According to r2SCAN+rVV10, germanium replacing tin (site 1 of 2) in MoReSn2S8 [No. 1] (site fraction 1/6) (remark: doubtful: the result may have an error that comes from the set-up or the analysis) has an average of the 6 shortest interatomic distances from the doping site of 2.554 angstrom.
At the MACE-MPA-0 (machine-learned potential) level, silver replacing copper (site 2 of 5) in SrZrCu10 [No. 47] (site fraction 1/20) shows a ΔE_sub of -0.1 eV.
According to HSE06, hafnium replacing zirconium (site 1 of 2) in Zr3TiO8 [No. 65] (site fraction 1/6) has a theoretical width of the largest electronic gap close to E_F of 4.250 eV and a theoretical gap between the highest occupied and lowest unoccupied levels of 4.250 eV.
At the PBEsol level, MgY2Zn4 [No. 12] shows a Debye temperature from elastic wave velocities of 322.2 K.
According to r²SCAN, Zn5S3Se2 [Immm] has a DOS near E_F (about ±0.4 eV) of 0.175 states/eV per atom.
At the PBEsol level, a (100)-oriented film of ScGeO (thickness: approx. 7 Å, indexing: ordered cell) shows an a of 3.694 angstrom, a b-axis lattice constant of 6.750 angstrom, an average nearest-neighbour interatomic distance of 2.187 angstrom and an out-of-plane distance between the outermost atoms of 5.637 angstrom.
According to r²SCAN, a neutral antimony-site vacancy (8-fold site) in YbMnSb2 [No. 129] (32-atom supercell, elemental reference states) has a formation enthalpy of 1.1 eV.
At the HSEsol level, a (001)-oriented film of TiTa2W8 (roughly 14 angstroms thick, using the ordered phase's crystallographic axes, outermost tungsten atoms replaced by molybdenum) shows a theoretical energy gap of 0.0 eV.